Within HISS, interstitial H near the interface of HfSiO4 on Si(001) (0.1 Å into the amorphous HfSiO4 from interface 2, the lower (001) face of Si against HfSiO4, bonded to 2 Si at charge +1, bonded to 1 Si at charge -1) (remark: one site in one model; the same calculation in HSE06 missed its lab check) is found to have a defect effective U parameter centered on charge state 0 of 0.13 eV.
Within HSE06, an O vacancy with added 2 H near the interface of amorphous SiO2 on amorphous InGaZnO4 (3.1 Å into the amorphous InGaZnO4 from interface 2) (remark: one site in one model; a lower structure may be missing; the passivant doesn't stay bonded at the defect; an unsure charge correction; not checked against measurements) is found to have a ΔE_pass relative to H2 molecules, EF at mid-gap of a-InGaZnO4 (negative = exothermic) of -3.16 eV.
TiSi2 (Cmcm) (C49 structure, axes a < c < b, in shear on (001) along [100], other stresses relaxed) was studied in RPBE (remark: not checked against measurements; in r2SCAN an instability sets in before the peak), where its γ_eng at τ_peak equals 21 %.
An O atom (bonded to 4 In; 3.36 Å from the defect) at an O vacancy with one H 2.6 Å away (charge -1; as H on metal; the missing O was bonded to 3 In and 1 Zn; the metals nearest to the vacant site are Ga at 1.7 Å, In at 1.7 Å, In at 2.5 Å, In at 2.9 Å and Zn at 3.2 Å) in amorphous In-Ga-Zn-O (In:Ga:Zn = 4:1:1) was studied in r²SCAN (remark: not checked against measurements; a learned potential made the glass; metals trap two of the electrons, and in HSE06 such forms are almost never as stable as charge +1; without the cell's charged background, about 0.2 eV higher per unit of positive charge; with the core hole its sign may differ), where its O 1s binding energy shift in the initial-state approximation, relative to the O mean in the pristine film equals -0.24 eV and its initial-state ΔBE(O 1s) vs. the same atom without the defect equals 0.00 eV.
Within CCSD(T)//ωB97X-D3(BJ), the gas-phase formation of In(CH3S)(CH3)2 and CH4 from In(CH3)3 and CH3SH by protonolysis is found to have a heat of reaction ΔH at 298 K of -116.3 kJ mol⁻¹.
An O atom (bonded to 2 Si at 1.60 to 1.64 Å with an angle of 150°; 3.0 Å from the defect's centre; 4.2 Å into the amorphous SiO2 from the interface) at interstitial H (charge -1; 4.5 Å into the amorphous SiO2 from the interface) in a stack of SiO2/strained-Si0.75Ge0.25(001) (in-plane lattice constant of Si) was studied in HSE06 (remark: one small model of the interface; the alloy is an ordered stand-in), where its IAO atomic charge of oxygen in the electronic ground state equals -0.93 e.
Within HSE06, a nearest-neighbor C_O–Ta_Hf pair in monoclinic hafnium oxide (P2_1/c) (charge +2, spin 1/2, on the O site with 3 Hf at a mean 2.08 Å, about C1 symmetry, nucleus: O with 3 Hf at 2.05 to 2.10 Å, 2.8 Å from the atom with the most spin) is found to have a ¹⁷O principal hyperfine coupling constant (smallest in magnitude) of -5.04 MHz, a ¹⁷O principal hyperfine coupling constant (middle by magnitude) of -5.09 MHz, an oxygen-17 hyperfine interaction tensor eigenvalue farthest from zero of -14.7 MHz and a core contribution to the ¹⁷O Fermi contact term of 2.43 MHz.
Within LAK on r2SCAN geometries, an In atom (bonded to 6 O; 3.51 Å from the defect) at an O vacancy (charge +2; the missing O was bonded to 2 In and 1 Ga; nearest metals Ga at 2.2 Å, In at 2.5 Å, Ga at 2.5 Å, In at 2.9 Å and In at 3.5 Å) in amorphous In-Ga oxide (In:Ga = 1:2) (remark: such values missed their lab check, which had only other elements; a learned potential made the glass) is found to have a ¹¹⁵In quadrupole coupling C_Q (eQV_zz/h) of -118 MHz.
Within r2SCAN+rVV10//rev-vdW-DF2, Ru(acac)3* -> Ru(CH3C(O)CHC(CH2)O)(acac)2* + H* on Ru(0001), CH3 precoverage 5.0 per nm² (1.59 nm² cell, acac: acetylacetonate) (remark: the same calculation in rev-vdW-DF2 missed its lab check on clean surfaces' barriers; any barrier to entering the layer is left out) is found to have a transition-state energy referenced to the vapour-phase reactant of -1.44 eV.
Within HSE06-D3(BJ)//r2SCAN+rVV10, the reaction O-H* + Co(MeCp)2 → O-Co(MeCp)* + MeCpH (first ligand exchange) on α-cristobalite SiO2(101) surface with a single-silanol density of 4.9 nm⁻² (1.63 nm² slab cell) (remark: r2SCAN+rVV10 missed its lab check on barriers; a spin crossing wasn't calculated) is found to have an activation energy from the adsorbed state of 1.37 eV, a relative energy of the transition state (zero = separated reactants) of 0.47 eV and a reverse barrier from an intermediate of 0.14 eV.
The Ag solute atom at the (111) surface of rhodium (Fm-3m) (unreconstructed vicinal (332), close-packed B-type steps (triangular microfacet), terrace width 12.3 Å, one Ag per 8.0 Å of step length, Ag adatom at an hcp terrace site) was studied in PBEsol, where its perpendicular distance d⊥ above the bulk-terminated terrace equals 2.12 Å and its shortest Ag-Rh interatomic distance equals 2.68 Å.
Those unreacted Si-H bonds that were held in place (14 per cell) around the step BH3(g) + H* → BH2* + H2(g) (at a surface Si atom) on H-terminated Si(001)-(2×1) (lateral cell size 2.4 nm²) was studied in finite-field PBEsol (remark: not checked against measurements; other bonds also changed, which the equation doesn't show; each bond is taken as a local mode), where its summed IR stretch intensity (before the step, E ⊥ surface) equals 188 km/mol.
Within PBEsol, the isolated Pd adatom on Zn(0001) at an A step (square microfacet) (remark: the same calculation in r2SCAN+rVV10 missed its lab check on barriers; the adatom is metastable, as it's lower once it enters or rearranges the surface) is found to have a step-edge diffusion barrier (hopping along the step's foot) of 0.214 eV.
Within rev-vdW-DF2, an ordered monolayer of the phosphonic acid C4H11O3P (R-PO(OH)2 → RPO3H* + H*, R = butyl, H* on a surface anion) on pristine (110) surface of rutile TiO2 (3.49 molecules/nm², 2 per cell) (remark: this kind of calculation missed its lab check; sensitive to the slab's thickness; such changes were mostly too negative; protons moved, so the layer isn't quite the equation's product) is found to have a vacuum level shift ΔE_vac on coating, excluding band bending of -1.44 eV.
the aqueous cleavage of the Ge-O bond of Ge(OH)3-OGe(OH)3 (a cluster model of GeO2) by water (no further explicit waters, etchant at 1 mol/L, direct path with no adduct) was studied in ωB97M-V/SMD//B3LYP-D4 (remark: this method missed its lab check), where its gas-phase ΔEel part of the activation Gibbs energy at 25 °C equals 52.0 kJ mol⁻¹, its continuum solvation contribution to the Gibbs energy of activation at 25 °C equals 21.0 kJ mol⁻¹, its ZPE contribution to ΔG‡ at 25 °C equals 3.0 kJ mol⁻¹, its thermal enthalpy component of the free energy barrier at 25 °C equals -4.5 kJ mol⁻¹ and its activation entropy term −TΔS‡ at 25 °C equals 33.1 kJ mol⁻¹.
Within r²SCAN, the Σ3 (111)[1-10] symmetric tilt grain boundary in fcc Ag (uniaxial tension normal to the boundary at 0 K, in-plane lattice fixed, 12-site bicrystal, narrowest width 2.9 Å, boundary spacing 14 Å, 450 eV plane-wave cutoff, strain relative to the clean bicrystal's length) (remark: not fully relaxed) is found to have a largest interstitial hole radius at 24% strain, measured to the nearest atom centre of 2.9 Å and a largest in-plane relative displacement of adjacent atoms at 24% strain of 0.2 Å.
Within r2SCAN+rVV10, the band of the bend of OH bonded to three Al (mixed with the antisymmetric Al-O stretch of OH bonded to three Al; the lower in wavenumber of 2 such; 7 modes per cell) on chlorinated α-Al2O3(0001), with 5.1 terminal Cl and 5.1 bridging OH per nm² (lateral cell size 1.4 nm²) (remark: such values missed their lab check in r2SCAN+rVV10; less sure, as it couples to atoms that were held) is found to have a ν̃_harm of the band's lowest-wavenumber component of 687 1/cm and a harmonic vibrational frequency of the band's highest mode of 725 1/cm.
An O atom (neighbours Ga at 1.86 Å (which has 4 O), Ga at 1.90 Å (5 O), In at 2.28 Å (6 O), In at 2.45 Å (6 O)) in amorphous oxide of In and Ga in the atomic ratio 2:1 (pristine, quenched model 2, 1 eV broadening, energies calibrated against the measured ZnO peak) was studied in r2SCAN with a full core hole (remark: such values missed their lab check; a learned potential made the glass), where its onset energy of the oxygen K-edge NEXAFS spectrum at the 0.25 Mb level equals 532.52 eV, its normalized first moment of the O K-edge XAS spectrum over 528–548 eV equals 538.58 eV, its oxygen K-edge absorption peak energy (1st of 2 peaks) equals 534.8 eV and its E_peak (O K-edge XAS, 2nd of 2 peaks) equals 538.6 eV.
Within r2SCAN+rVV10, the band of the twist of CH2 bonded to C and three Mo (mixed with the rock of CH3 bonded to C; antisymmetric deformation of CH3 bonded to C; one mode per cell) at the reacting site before the step Et* + H* → C2H6 (earlier: C2H6 dissociates at a bond to H) on bare Mo(110) surface (lateral cell size 1.1 nm²) is found to have a relative contribution of the named vibration to the band of 55 %.
A nearest-neighbor Sr_Zr–Ta_Zr pair in m-zirconia (charge 0, spin 1/2, about C1 symmetry, nucleus: Zr with 7 O at 1.98 to 2.47 Å, 2.1 Å from the atom with the most spin) was studied in r2SCAN on HSE06 geometries (remark: this charge is never the stable one), where its quadrupole interaction constant eQV_zz/h for zirconium-91 equals -51.8 MHz and its Voronoi atomic spin population ρ equals -0.013 electrons.
Within r²SCAN, an O atom (bonded to 2 Ga and 1 Zn; 3.89 Å from the defect) at interstitial H (charge -1; as H on metal; nearest metals Ga at 1.6 Å, Ga at 2.1 Å, Ga at 2.5 Å, Ga at 3.0 Å and Ga at 3.7 Å) in amorphous oxide of Ga and Zn in the atomic ratio 5:1 (remark: such values missed their lab check; a learned potential made the glass; usually not the lowest form at this charge; includes a lasting rearrangement of the glass) is found to have a NQCC C_Q for ¹⁷O of 4.80 MHz and a quadrupole asymmetry parameter η of 0.62.
Within CCSD(T)//ωB97X-D3(BJ), gaseous AlMe2(OSiMe3) (name: dimethyl(trimethylsiloxo)aluminium) (remark: not checked against measurements; the ion is at best metastable) is found to have an adiabatic EA of 0.07 eV and a VDE of the anion of 0.94 eV.
Within r²SCAN, an O atom (bonded to 1 Ga and 3 Zn; 3.03 Å from the defect) at interstitial H (charge -1; as H on metal; nearest metals Zn at 1.6 Å, In at 2.2 Å, Zn at 2.6 Å, Ga at 2.7 Å and Ga at 3.1 Å) in amorphous In-Ga-Zn oxide (In:Ga:Zn = 1:3:6) (remark: such values missed their lab check; a learned potential made the glass; usually not the lowest form at this charge; includes a lasting rearrangement of the glass) is found to have a NQCC C_Q for ¹⁷O of 2.67 MHz and a quadrupole asymmetry parameter η of 0.32.
An O atom (of a hydroxyl; neighbours Zn at 2.04 Å (which has 4 O), In at 2.16 Å (6 O), Zn at 2.20 Å (5 O); H at 0.974 Å; 0.97 Å from the defect) at interstitial H (charge +1; as a hydroxyl; nearest metals Zn at 2.4 Å, Zn at 2.5 Å, Zn at 2.5 Å, In at 2.6 Å and Zn at 2.6 Å) in amorphous In-Zn oxide (In:Zn = 1:2) (1 eV broadening, energy scale calibrated to ZnO's measured peak) was studied in r2SCAN with a full core hole (remark: such values missed their lab check; a learned potential made the glass), where its onset energy of the oxygen K-edge NEXAFS spectrum at the 0.25 Mb level equals 533.69 eV, its normalized first moment of the O K-edge XAS spectrum over 528–548 eV equals 539.40 eV, its oxygen K-edge absorption peak energy (1st of 2 peaks) equals 535.7 eV and its E_peak (O K-edge XAS, 2nd of 2 peaks) equals 541.2 eV.
Within LAK on r2SCAN geometries, an O atom (bonded to 4 Zn at 1.93 to 2.00 Å) in amorphous oxide of In and Zn in the atomic ratio 1:3 (defect-free, melt-quenched sample 7) (remark: such values missed their lab check; a learned potential made the glass) is found to have a NQCC C_Q for ¹⁷O of -1.53 MHz.
the gas-phase dissociative electron attachment e⁻ + MoOCl(NEtMe) → MoOCl + NEtMe⁻ was studied in CCSD(T)//ωB97X-D3(BJ) (remark: not checked against measurements; some of this molecule's thresholds have a large triples correction; a ground state's spin is unsure), where its thermodynamic threshold (T = 0 K) equals 2.81 eV.
Within binary-encounter-Bethe (BEB) theory on G0W0 levels//ωB97X-D3(BJ), gaseous FeCl(CO) (name: carbonylchloroiron) (remark: not checked against measurements) is found to have an electron collisional ionisation rate coefficient in a Maxwellian plasma with kT_e = 2 eV of 3e-16 m³/s, an electron collisional ionisation rate coefficient in a Maxwellian plasma with kT_e = 3 eV of 2.3e-15 m³/s, an electron collisional ionisation rate coefficient in a Maxwellian plasma with kT_e = 5 eV of 1.4e-14 m³/s and an electron collisional ionisation rate coefficient in a Maxwellian plasma with kT_e = 10 eV of 6.8e-14 m³/s.
Within HSE06, a P vacancy near the interface between Al2O3 and In-terminated InP(001) (8.0 Å from interface 1 toward the InP bulk, top cation-terminated (001) InP/Al2O3 boundary, bonds to 4 In) (remark: one site in one model; a metastable level; this method missed its lab check) is found to have a trap energy ET − EV for the +1/0 transition, with respect to the InP valence band of 1.12 eV, a (+1/0) charge transition level below the CBM of InP of 0.20 eV, a trap energy ET − EV for the +1/0 transition, with respect to the a-Al2O3 valence band of 2.90 eV, a trap depth below the conduction band of amorphous Al2O3, +1/0 transition of 2.53 eV, a trap energy ET − EV for the 0/-1 transition, with respect to the InP valence band of 0.99 eV and a (0/-1) charge transition level below the CBM of InP of 0.33 eV.
A vacancy of Te next to interstitial H in zinc-blende CdTe (F-43m) (charge -1, atom: Cd with 1 Cd at 2.77 Å and 3 Te at 2.94 to 3.25 Å, 2.2 Å from the defect) was studied in r²SCAN (remark: the vacancy's electrons may be shared out unevenly), where its ground-state Bader charge of Cd equals 0.37 e and its shift in the QTAIM atomic charge of Cd from its value in the defect-free crystal equals -0.23 e.
an As dangling bond (backed by two Ga and one Al) near the interface of Al2O3 on As-terminated GaAs(001) (1.0 Å into the GaAs from interface 2, the lower As-terminated (001) face of GaAs against Al2O3, total charge 0, reaction: As-H + H′2 → As-H′ + HH′) was studied in r²SCAN (remark: one path at one site in one model; not checked against measurements), where its EIS − [E(neutral passivated site) + E(H2, gas)] equals 0.32 eV, its TS energy vs. isolated neutral passivated site + H2(g) equals 1.86 eV and its E_final − [E(isolated neutral passivated site) + E(H2, gas)] equals 0.14 eV.
HCl adsorbate on the Si-terminated (011) surface of IrSi (axis setting b < a < c) precovered with 8.9 Cl atoms per nm² (simulation cell of 1.57 nm² in the surface plane) was studied in RPBE//rev-vdW-DF2 (remark: the same calculation in rev-vdW-DF2 missed its lab check on clean surfaces), where its adsorption energy E_ads (negative = bound) equals 0.05 eV and its adsorption energy difference from the bare surface (positive if weaker) equals 0.05 eV.
An O atom (bonded to 2 Ga and 1 Zn; 3.85 Å from the defect) at an O vacancy (charge +2; the missing O was bonded to 2 Ga and 1 Zn; nearest metals Zn at 2.6 Å, Zn at 3.0 Å, Ga at 3.1 Å, Ga at 3.2 Å and Ga at 3.6 Å) in amorphous oxide of Ga and Zn in the atomic ratio 2:1 was studied in LAK on r2SCAN geometries (remark: such values missed their lab check; a learned potential made the glass), where its NQCC C_Q for ¹⁷O equals 5.07 MHz.